a shorted capacitor of polar (Pca21) Hf0.5Zr0.5O2 (001) between Ti-ended TiN(111) electrodes, 8 cation planes thick, ordered alloy, rock-salt TiN strained to fit the film, abrupt single-domain model, polarization counted from cubic fluorite, with Nb in place of all the outermost cations and 1/2 O added for each outermost cation at its top interface, polarized toward the top interface, planes counted from the interface that the polarization points away from
functional: r²SCAN+rVV10
remark: not checked against measurements
cation ⟨q_Bader⟩ in cation layer 7: 2.63 e
cation ⟨q_Bader⟩ in cation layer 8: 1.78 e

polar tetragonal (P4mm) BaTiO3(001) slab between the (001) faces of two short-circuited platinum electrodes, 17 cation planes thick, ending in TiO2, fcc Pt strained to fit the film, abrupt single-domain model, with Hf in place of all the outermost cations at its top interface, polarized toward the top interface, reached by spontaneous reversal from the opposite polarity, planes counted from the interface that the polarization points away from
functional: r²SCAN+rVV10
remark: not checked against measurements
cation ⟨q_Bader⟩ in cation layer 7: 2.29 e
cation ⟨q_Bader⟩ in cation layer 8: 1.56 e
cation ⟨q_Bader⟩ in cation layer 9: 2.28 e
cation ⟨q_Bader⟩ in cation layer 10: 1.56 e
cation ⟨q_Bader⟩ in cation layer 11: 2.29 e
cation ⟨q_Bader⟩ in cation layer 12: 1.56 e

ferroelectric Pca2_1 Hf0.5Zr0.5O2(001) film sandwiched between O-terminated RuO2(100) electrodes under short-circuit conditions, 8 cation planes thick, ordered alloy, rutile RuO2 strained to fit the film, abrupt single-domain model, polarization counted from cubic fluorite, with 1 O removed for each outermost cation at its top interface, polarized toward the top interface, planes counted from the interface that the polarization points away from
functional: r²SCAN+rVV10
remark: not checked against measurements; an electrode reconstructed
cation ⟨q_Bader⟩ in cation layer 7: 2.66 e
cation ⟨q_Bader⟩ in cation layer 8: 2.57 e

short-circuited stack of SrO-ended SrRuO3(001) bottom electrode, tetragonal P4mm PbTiO3 (001) film and SrO-ended SrMoO3(001) top electrode, 17 cation planes thick, ending in TiO2, cubic perovskite SrRuO3 and cubic perovskite SrMoO3 strained to fit the film, abrupt single-domain model, polarized away from the top interface, reached by spontaneous reversal from the opposite polarity, planes counted from the interface that the polarization points away from
functional: r²SCAN+rVV10
remark: not checked against measurements
cation ⟨q_Bader⟩ in cation layer 7: 2.30 e
cation ⟨q_Bader⟩ in cation layer 8: 1.43 e
cation ⟨q_Bader⟩ in cation layer 9: 2.30 e
cation ⟨q_Bader⟩ in cation layer 10: 1.43 e
cation ⟨q_Bader⟩ in cation layer 11: 2.31 e
cation ⟨q_Bader⟩ in cation layer 12: 1.43 e